Task: estimate the SevenNet-0 (machine-learned potential) result for a neutral O vacancy defect (next to 2 Ir and 1 Rh) in RhIrO₄ (Cmmm) (relative to the pure elements, supercell of 24 atoms).
Answer: formation energy E_f 2.66 eV

Task: estimate the GGA-PBEsol result for a neutral Li interstitial in GaAlS₃ (P-1) (relative to the pure elements, supercell of 30 atoms).
Answer: formation energy E_f -1.04 eV